[DFT (PBEsol)] molybdenum silicide (Mo₅Si₃) (space group I4/mcm), Cᵢ center (remark: not checked against measurements): formation energy relative to that of C's most stable site (extreme Mo-rich limit, where a native defect costs no energy) = 0.81 eV, formation energy relative to that of C's most stable site (extreme Si-rich limit, where a native defect costs no energy) = 0.00 eV, formation energy relative to that of C's most stable site (chemical potentials midway between their two extremes) = 0.00 eV